DFT results

Crystal; Symmetry; System; Method; Static k value
ordered Cd0.2Mg0.8O; No. 119; +2.25% shear strain between [001] and [100]; r²SCAN; 6.6
TaSbO5; No. 85; -; GGA-PBEsol; 24.5
MgGeN2; No. 122; -; r²SCAN+D3(BJ)-ATM; 8.7
ordered Cs0.5K0.5LiTe; No. 99; -; GGA-PBEsol; 9.0